First-principles data

rev-vdW-DF2 predicts that the transition state for inward diffusion of N at RhAl(110) with mixed Al/Rh termination (N coverage 5.3 nm⁻² (4 per cell), least strongly bound atom between its lowest-energy surface and subsurface (depth ≤ 2.15 Å) sites, others stay on the surface) (remark: the highest saddle may be that of a move along the surface) has a Δz of N from the topmost clean-surface atoms (positive outward) of 1.32 Å, a shortest d(N–Al) of 1.85 Å, a shortest d(N–Rh) of 1.88 Å, a nearest-neighbor N–N distance between this atom and the rest of the layer of 3.05 Å and a net Bader charge of N of -1.15 e.

rev-vdW-DF2 predicts that the transition state for diffusion of N into the Si-terminated C49-TiSi2(021) surface (axes a < c < b, the most weakly bound atom of an adsorbed layer of 4.9 N atoms/nm² (4 per cell), with the others left on the surface, between its most stable site up to 2.37 Å deep and that 2.37 to 4.73 Å deep) (remark: the real surface would probably be partly covered by its own adatoms) has a Δz of N from the topmost clean-surface atoms (positive outward) of -1.46 Å, a shortest d(N–Si) of 1.80 Å, a shortest d(N–Ti) of 2.07 Å, a nearest-neighbor N–N distance between this atom and the rest of the layer of 2.61 Å and a net Bader charge of N of -2.08 e.